Computed values

1. Rh (space group Fm-3m), F randomly substituted for Rh, c = 12.0/100 per lattice site: LDA on PBEsol geometries (remark: the lattice partly rebuilt itself on relaxing) density of states at the Fermi level 1.2 states/(eV atom)
2. Cu (space group Fm-3m), substrate-free layer, 1.14 nm thick, parallel to the (110) plane, slab of 9 atomic layers, ordered N adlayer (5.5 atoms/nm²) on the top surface: DFT (r2SCAN) (remark: the adsorbed layer is unstable against desorbing as molecules) density of states at the Fermi level (per atom of the conductor) 0.354 states/(eV atom)
3. Ru (space group P63/mmc), Ti randomly substituted for Ru, c = 6.2/100 per lattice site: LDA on PBEsol geometries density of states at the Fermi level 0.83 states/(eV atom)
4. TiSi2 (space group Cmcm), free-standing 0.45 nm diameter [001] nanowire, 4 atoms per repeat, as TiSi3: RPBE on rescaled r2SCAN geometries (remark: partly reconstructed from the ideal cut) density of states at the Fermi level 0.547 states/(eV atom)
5. tantalum nitride Ta2N (space group P-3m1), substrate-free layer, 0.44 nm thick, parallel to the (10-10) plane, 5 atomic planes thick, tantalum outermost on each side, initially 0.89 Å from the tantalum plane beneath: PBEsol on rescaled r2SCAN geometries density of states at the Fermi level 1.15 states/(eV atom)
6. Ru35Mo65 with an amorphous structure, melt-and-quench method: r2SCAN on PBEsol geometries (remark: not fully relaxed; a learned potential made the glass) density of states at the Fermi level 0.86 states/(eV atom)
7. Al-Sc compound Al3Sc (space group Pm-3m), Ru randomly substituted for Al, defect-to-lattice-site ratio 5.8:100, corresponding to 8% of the aluminum positions: LDA on PBEsol geometries density of states at the Fermi level 0.42 states/(eV atom)
8. Zr-Al compound Zr4Al3 (space group P6/mmm), Al lattice sites left vacant at random, defect-to-lattice-site ratio 6.2:100, corresponding to 14% of the aluminum positions: r2SCAN on PBEsol geometries density of states at the Fermi level 0.58 states/(eV atom)